First-principles data

r2SCAN run on amorphous ternary oxide containing indium and zinc in a mole ratio of 1 to 3, O atom (bonded to 2 In and 1 Zn; 2.90 Å from the defect) at an O vacancy holding one H (charge +1; as H on metal; the missing O was bonded to 4 Zn; nearest metals Zn at 1.9 Å, Zn at 2.0 Å, Zn at 2.1 Å, Zn at 2.7 Å and Zn at 3.4 Å) (remark: such values missed their lab check; a learned potential made the glass) finished: ¹⁷O NMR quadrupolar coupling parameter C_Q = 4.22 MHz, asymmetry parameter η of the electric field gradient tensor = 0.43
PBEsol run on a single Ti adatom on Pt(111) under 3% of biaxial compression (remark: not checked against measurements) finished: minimum activation energy for surface diffusion by hopping = 0.196 eV
B2GP-PLYP-D3(BJ)//ωB97X-D3(BJ) run on gas-phase dissociative electron attachment e⁻ + Cu(nacnac)(N2) → Cu(N2)⁻ + nacnac, nacnac: N,N'-dimethyl-2,4-pentanediiminato (remark: not checked against measurements; spin-contaminated) finished: thermochemical threshold Eth(0 K) = 3.40 eV
r2SCAN+rVV10//rev-vdW-DF2 run on the reaction SiH3Cl* → SiH3* + Cl* on Co/Si-terminated CoSi(100) precovered with 3.2 Me-amd per nm², 1.56 nm² cell, Me-amd: N,N'-dimethylacetamidinate (remark: not checked against measurements; the surface itself rearranges; the layer rearranges into a higher form than its reference, and a lower one may exist; it may split as it lands; the layer rearranges into a lower form than its reference; the layer has a lower arrangement that the search missed; the slab's lower magnetic state isn't used) finished: energy of reaction with all species adsorbed separately = -0.92 eV
HISS run on O at an interstitial site in amorphous In-Ga-Zn oxide (In:Ga:Zn = 3:2:1 at. ratio), at a site where it rests at charge 0 as a peroxide ion, with O bonded to Ga at 1.89 Å, Ga at 2.06 Å, and O bonded to Ga at 2.08 Å, In at 2.15 Å, In at 2.34 Å, Fermi level at the conduction band minimum, against ½O2 (remark: a learned potential made the glass; not checked against measurements, and a related check on crystals missed; one site in one model) finished: formation energy of the defect in the -2 charge state = -1.82 eV
r2SCAN+rVV10 run on fivefold site of GaF₃(01-12), ligand transfer F* + SiCl4 → Cl* + SiFCl3, which hands Cl to a top Ga atom (originally bonded to 5 F; already with 2 Cl in place of as many F), lateral cell area of 2.01 nm² (remark: other bonds change too; the ligand ends on another atom) finished: zero-point vibrational energy correction to the overall reaction energy, separated reactants to separated products = 0.00 eV
harmonic transition-state theory on r2SCAN+rVV10//rev-vdW-DF2 run on reaction Ru(cymene)(chd)* → Ru(cyclo[C(CH(CH2)(CH3))CHCHC(CH3)CHCH])(chd)* + H* on Ru(10-15) precovered with 5.9 O per nm², 1.69 nm² cell, chd: 1,3-cyclohexadiene, cymene: p-cymene (remark: the same calculation in rev-vdW-DF2 missed its lab check on clean surfaces' barriers; the layer rearranges into a higher form than its reference, and a lower one may exist; an adsorbate's ring lies on the surface, and has nearly left its metal; an adsorbed state may be short-lived; it may split as it lands; the search may have missed a lower arrangement of the layer; may be too fast, as any rise to the separated fragments isn't counted) finished: log10(k1/s⁻¹), forward step, T = 200 °C = 7.5, log10(k1/s⁻¹), forward step, T = 300 °C = 8.3, log10(k1/s⁻¹), forward step, T = 400 °C = 8.9
r2SCAN+rVV10 run on CoSi₂(111) with Si–Co–Si trilayer termination and 0.9 N atoms nm⁻² adsorbed on the initially clean surface, lateral cell area of 1.10 nm² (remark: a rebuilt layer, which a real surface needn't reach; from a provisional projection; r2SCAN+rVV10's magnetism here may be an artefact) finished: mean ICOHP of the intact Co–Si back bonds before modification, for surface Co bonded to 1 N of the added atoms = -1.95 eV, mean ICOHP per intact Co–Si back bond in the modified surface, surface Co carrying 1 added N = -2.26 eV
r2SCAN run on amorphous ternary oxide containing gallium and zinc in a mole ratio of 1 to 2, O atom (bonded to 1 Ga and 3 Zn; 3.41 Å from the defect) at an O vacancy (charge 0; the missing O was bonded to 2 Ga and 1 Zn; nearest metals Zn at 1.5 Å, Ga at 1.9 Å, Ga at 2.4 Å, Ga at 2.9 Å and Zn at 3.2 Å) (remark: not checked against measurements; a learned potential made the glass; includes a lasting rearrangement of the glass; with the core hole its sign may differ) finished: initial-state chemical shift of the O 1s binding energy from its mean in the defect-free film = 0.01 eV, initial-state O 1s core-level shift (CLS) from the same atom's binding energy in the pristine structure = 0.08 eV
PBEsol run on perovskite SrZrO₃:Zn (1 Zn_Sr per 8 f.u.), stress-free cell, Pm, pseudocubic setting a ≤ b ≤ c, monodomain state at 0 K, mechanically clamped (remark: not checked against measurements; the cell is polar, so this may be a frozen ferroelectric's response) finished: ΔD/(ε0 ΔE) along a between E = ±1 MV/cm = 33.1, change in a-axis polarization from 0 to 1 MV/cm for the field polarity with the smaller response = 2.83 μC/cm², stored energy density ∫E dP from 0 to 1 MV/cm along a, in the stiffer sense = 1.42 J/cm³
rev-vdW-DF2//r2SCAN+rVV10 run on SiMe2(NMe2)2 adsorbed on amorphous Al2O3 with 7.2 F per nm², intact molecule, surface coverage 0.90 nm^-2 (remark: not checked against measurements; one small patch, and a learned potential made the glass; the surface is metastable, as it has a lower form) finished: ΔE_ads (negative means binding) = -1.80 eV
G0W0@ωB97X-D3(BJ)//ωB97X-D3(BJ) run on gaseous ReO3(NH2), name: amidotrioxorhenium (remark: not checked against measurements) finished: IE of occupied level 1, numbered from the top with degenerate levels merged = 11.2 eV, IE of occupied level 2, numbered from the top with degenerate levels merged = 11.7 eV, IE of occupied level 3, numbered from the top with degenerate levels merged = 12.2 eV, IE of occupied level 4, numbered from the top with degenerate levels merged = 12.7 eV, IE of occupied level 5, numbered from the top with degenerate levels merged = 14.3 eV, IE of occupied level 6, numbered from the top with degenerate levels merged = 14.7 eV
r2SCAN + T-matrix and Boltzmann transport run on diamond-cubic Ge (Fd-3m), S on Ge's site, charge +2, no free-carrier scattering, 1e20 defects/cm³ (remark: this method missed its lab check on dopants that give free carriers) finished: average phonon-defect relaxation rate 1/τ at 0.5 THz, force-constant change only = 0.023 ns⁻¹, average phonon-defect relaxation rate 1/τ at 1 THz, force-constant change only = 0.38 ns⁻¹, average phonon-defect relaxation rate 1/τ at 1.5 THz, force-constant change only = 2.3 ns⁻¹, average phonon-defect relaxation rate 1/τ at 2 THz, force-constant change only = 16 ns⁻¹, average phonon-defect relaxation rate 1/τ at 3 THz, force-constant change only = 25 ns⁻¹, average phonon-defect relaxation rate 1/τ at 4 THz, force-constant change only = 88 ns⁻¹
r2SCAN+rVV10 run on bare Cu₂O(111) surface, Si atom (in SiH3; bonded to 3 H, and to O and 2 Cu of the surface) of reacted Si2H6 (split into SiH3 (on Cu and O) and SiH3 (on Cu)), θ = 0.81 nm⁻² (remark: another termination may be more stable; the surface is metastable, as it has a lower form; includes a rearrangement of the slab; other products may be lower) finished: shortest Si–H bond length = 1.48 Å, longest Si–H bond length = 1.66 Å, Si–O(surf) bond length = 1.63 Å, minimum adsorbate–substrate bond length d(Si–Cu) = 2.41 Å, max. Si-Cu bond length (adsorbate-substrate) = 2.75 Å, height above the topmost non-hydrogen atom of the adsorbate-free surface = 0.9 Å
LAK on r2SCAN geometries run on amorphous ternary oxide containing gallium and zinc in a mole ratio of 2 to 1, Ga atom (with a share of the trapped electrons; neighbours O at 1.88 and 1.90 Å; H at 1.79 Å; nearest metal Zn at 2.32 Å; 1.4 Å from the defect) at an O vacancy holding one H (charge -1; as H on metal; the missing O was bonded to 2 Ga and 1 Zn; nearest metals Ga at 1.4 Å, Zn at 1.8 Å, Ga at 2.2 Å, Ga at 3.1 Å and Ga at 3.2 Å) (remark: such values missed their lab check; a learned potential made the glass; metals trap two of the electrons) finished: ⁷¹Ga quadrupolar coupling constant C_Q = -35.9 MHz, asymmetry parameter η of the electric field gradient tensor = 0.70
DD-r2SCAN + one-dimensional multiphonon theory with HSE06 coupling run on hexagonal La2O3 (P-3m1), Cr on La's site, net spin 5 μB at charge -2 and 4 μB at charge -3 (remark: one charge is never the lowest (negative U); the spin is unsure; it has rearranged away from the named sites; from an extrapolated curve; such values missed their lab check badly, and real capture can be far faster) finished: σn (direct multiphonon, 300 K, q = -2) = 5.2e-17 cm²
LC-ωPBE-D3(BJ)/SMD//B3LYP-D4 run on the aqueous cleavage of the Si-O bond of Si(OSiH3)3-OH (a cluster model of SiO2) by OH⁻ with N(CH3)4⁺, 3 further explicit waters, etchant at 1 mol/L, its parts already together, associative path (remark: this method missed its lab check) finished: ΔG‡ at 25 °C (maximum rise in G from the reactants or any prior minimum) = 67.9 kJ/mol, log10(k_Eyring/s⁻¹) per bond at 25 °C with 1 mol/L pre-associated etchant = 0.9
r2SCAN run on hafnium mononitride (HfN) (Fm-3m, cubic) (remark: not checked against measurements) finished: ballistic conductance per cross-sectional area of the bulk crystal for [011] transport at 300 K = 1.15 ×10¹⁵ S/m²
rev-vdW-DF2 run on α-cristobalite SiO₂(101) slab bearing 4.9 single silanols (≡Si-OH) per square nanometer of surface, band of the O-H stretch of weakly hydrogen-bonded OH bonded to Si and Zn (one mode per cell) at the reacting site before the step Zn-O-H* + Hf(NMe2)4 → Zn-O-Hf(NMe2)3* + HNMe2 (earlier: ZnMe2 binds at O-H and loses Me as CH4, then H2O replaces the grafted group's Me with OH, releasing CH4), lateral cell size 1.6 nm² (remark: such values missed their lab check in r2SCAN+rVV10) finished: band position (harmonic approximation) = 3527 cm⁻¹
r2SCAN+rVV10 run on Bi₃SbTe₆ (R-3m, rhombohedral), interstitial magnesium, alloy with ordered site occupancies finished: minimum Mg–Te interatomic distance in charge state +2 = 2.91 Å
r2SCAN on HSE06 geometries run on zircon-type hafnium orthosilicate, hydrogen-boron pair (Hᵢ–B_Si), charge +1, spin 1/2, about C1 symmetry, nucleus: O with 1 B at 1.41 Å and 2 Hf at 2.17 to 2.28 Å, 2.44 Å from the atom with the most spin finished: CQ(¹⁷O) = -3.69 MHz, spin density integrated over the atom's Voronoi cell = 0.106 electrons
r2SCAN run on o-hafnium dioxide (Pca2₁, orthorhombic), nitrogen incorporated on the oxygen sublattice, O site in a shell of 3 Hf, mean radius 2.10 Å, charge states +3 and +2 with net moments of 0 μB and 1 μB respectively (remark: it has rearranged away from the named sites; such energies were too low in their lab check) finished: Eem for electron capture at q = +3 (vertical, if radiative) = 0.54 eV, E_opt (vertical), hole photoionization to the valence band from charge +3 = 4.40 eV
HSE06 run on threefold-coordinated Si with two O and one Si neighbours and an unpaired dangling bond, near the SiO₂/Si(111) interface, 1.4 Å into the amorphous SiO2 from interface 1, total charge +1, reaction: Si-H → bare Si + H in a nearby bond (remark: one path at one site in one model; this method missed its lab check) finished: reverse reaction barrier = 0.47 eV
HSE06 run on C on O's site with added H near the interface of amorphous SiO2 on amorphous InGaZnO4, 2.2 Å into the amorphous InGaZnO4 from interface 2 (remark: one site in one model) finished: net spin magnetic moment in charge state +2 = 1 Bohr magnetons, largest atomic Hirshfeld spin population, on In, charge state +2 = 0.38 Bohr magnetons
DD-PBE0 on HSE06 geometries run on beta-Si3N4 (P63/m), Hf on Si's site next to Si on N's site, charge 0, spin 1/2, on the N site with 3 Si at a mean 1.74 Å, about C1 symmetry, nucleus: N with 4 Si at 1.80 to 2.03 Å, 2.03 Å from the atom with the most spin finished: isotropic part of the nitrogen-14 hyperfine tensor = 2.67 MHz, ¹⁴N dipolar HFCC A_dip (A∥ = A_iso + 2A_dip) = 2.48 MHz, ¹⁴N nuclear quadrupole coupling constant = -1.26 MHz, spin density integrated over the atom's Voronoi cell = 0.039 electrons
HSE06 at r2SCAN's lattice run on wurtzite aluminium nitride (P6₃mc, hexagonal), oxygen-beryllium pair (O_N–Be_Al), q = 0, point group Cs finished: average Be–N bond length over 3 bonds to the defect Be = 1.721 Å, average O–Al bond length over 3 bonds to the defect O = 1.852 Å
rev-vdW-DF2 run on RuF5 adsorbed on Ru/Si-terminated CsCl-type RuSi(110) precovered with 7.2 CH3 per nm², simulation cell of 0.97 nm² in the surface plane (remark: this method missed its lab check on clean surfaces; the surface itself rearranges; the layer rearranges into a higher form than its reference, and a lower one may exist; an adsorbed state may be short-lived) finished: ΔE_ads relative to the clean surface (positive = weaker adsorption) = 1.30 eV
r2SCAN+rVV10 run on bare InP(110) surface, etch step CHF3(g) → CHF2 (on 1 P) + F (on 1 In) (CHF3 breaking its C-F bond), lateral cell area of 1.47 nm² finished: ΔZPE of activation from the adsorbed state = -0.05 eV, ZPVE correction to the saddle-point energy relative to isolated reactants = -0.04 eV, zero-point correction to the adsorption energy before reaction = 0.01 eV, zero-point energy correction to the reaction energy, from separated reactants to product = -0.02 eV
r2SCAN+rVV10 run on bare Nb(110), reaction N2H4 → NHNH2* + H* (dissociative adsorption), 1.23 nm² cell finished: zero-point vibrational energy (ZPVE) correction to the barrier height, measured from the adsorbed state = -0.17 eV, ΔE_ZPE of the TS with respect to the separated reactants = -0.11 eV, zero-point energy correction to the adsorption energy before reaction = 0.06 eV, zero-point energy correction to the reaction energy from the separated reactants to the product = -0.06 eV
HSE06-D3//r2SCAN+rVV10 run on NH2 adsorbed on bare diamond(100), with symmetric dimers (2×1), coverage 0.99 per nm², intact (remark: the same calculation in r2SCAN+rVV10 missed its lab check) finished: ΔE_ads (negative means binding) = -3.76 eV
LAK + Landauer transport run on copper occupying nickel sites at a Σ7 (321)/[-111] symmetrical tilt boundary in NiAl with the CsCl structure, boundary loaded with 1.09 solute atoms per nm² (remark: the same calculation in r2SCAN missed its lab check on pure metals' clean boundaries; may not be converged) finished: excess specific resistance relative to the clean boundary = 0.019 fΩ m², specific resistance = 0.810 fΩ m², mean electron reflectivity = 45.8 %, G/A (Landauer) = 0.5653 ×10¹⁵ S/m²
RPBE on r2SCAN geometries run on an extra Zn atom in amorphous Ta4N, relaxed from the largest voids, mean over sites (remark: not checked against measurements; a learned potential made the glass) finished: E_sol (ref. bulk Zn) = -0.02 eV